DFT results

Calculations on the aqueous cleavage of the Si-Br bond of Si(SiH3)3-Br (a cluster model of silicon after a halogen's etch) by OH⁻ (no further explicit waters, etchant at 1 mol/L, direct path with no adduct) with ωB97M-V/SMD//B3LYP-D4 (remark: this method missed its lab check; the change with temperature is unreliable; rough, as its top isn't a saddle; with so few waters the barrier may be far off) yield a Gibbs free energy barrier at 80 °C (largest rise from the reactants or any preceding minimum) of 24.1 kJ mol⁻¹ and a log10 of the Eyring rate constant per bond (s⁻¹) at 80 °C and 1 M etchant of 9.3.
Calculations on the cleavage of the Ge–Ge bond in GeH2(GeH3)-GeH3 (Ge cluster model) by HF in aqueous solution (reactants plus 6 explicit H2O, etchant conc. 1 M, direct non-adduct route) with ωB97M-V/SMD//B3LYP-D4 (remark: this method missed its lab check; the change with temperature is unreliable; ωB97M-V's barriers for Ge and SiGe are far above those from measured etch rates) yield a Gibbs free energy barrier at 80 °C (largest rise from the reactants or any preceding minimum) of 163.3 kJ mol⁻¹ and a log10 of the Eyring rate constant per bond (s⁻¹) at 80 °C and 1 M etchant of -11.3.
Calculations on the NH3-assisted oxidation by H2O2 in water of the Si-Ge bond in a Si(GeH3)3-GeH3 cluster representing SiGe (3 more explicit waters, c(etchant) = 1 mol/L, etchant preassembled, oxidation in multiple steps) with ωB97M-V/SMD//B3LYP-D4 (remark: this method missed its lab check; the change with temperature is unreliable; ωB97M-V's barriers for Ge and SiGe are far above those from measured etch rates) yield a Gibbs free energy barrier at 80 °C (largest rise from the reactants or any preceding minimum) of 109.5 kJ mol⁻¹ and a log10(k_Eyring/s⁻¹) per bond at 80 °C with 1 mol/L pre-associated etchant of -3.3.
Calculations on water-induced Hf–O bond scission in aqueous HfF3-OHf(OH)3 (a molecular model of HfO2) (hydrolytic cleavage in neat water with 3 additional explicit waters) with ωB97M-V/SMD//B3LYP-D4 (remark: this method missed its lab check; the change with temperature is unreliable; the metal has fewer neighbors than in many solids, so may react far more easily than its film; the metal may hold too few waters; ωB97M-V's barriers on metals are below measured ones; forms with a further bridge, which can be much lower, were left out) yield a Gibbs free energy barrier at 80 °C (largest rise from the reactants or any preceding minimum) of 63.9 kJ mol⁻¹, a per-bond log10 TST rate (rate in s⁻¹) in water alone at T = 80 °C of 3.4, a Gibbs free energy barrier at 160 °C (largest rise from the reactants or any preceding minimum) of 64.2 kJ mol⁻¹ and a per-bond log10 TST rate (rate in s⁻¹) in water alone at T = 160 °C of 5.2.